With LAK on r2SCAN geometries, we obtain for a Zn atom (bonded to 4 O and 1 H; to 5 O without the defect; 1.92 Å from the defect) at interstitial H (charge -1; as H on metal; nearest metals In at 1.9 Å, Zn at 1.9 Å, Zn at 2.5 Å, In at 3.2 Å and In at 3.3 Å) in amorphous InGaZnO4 (cooled at 3 K/ps) (remark: such values missed their lab check; a learned potential made the glass; usually not the lowest form at this charge; includes a lasting rearrangement of the glass; the sign means little, as η is near 1) a nuclear quadrupole coupling constant C_Q of ⁶⁷Zn of 17.3 MHz.
With r2SCAN meta-GGA, we obtain for extra H atom at an interstitial site near the amorphous Al2O3/amorphous In3GaZn2O8 interface (2.5 Å into the amorphous In3GaZn2O8 from interface 1, bonded to 1 O at charge +1, bonded to 1 O at charge -1, Fermi level at the VBM of amorphous In3GaZn2O8, against H2 molecules) (remark: one site in one model; not checked against measurements) a formation energy (q = +1) of -2.30 eV.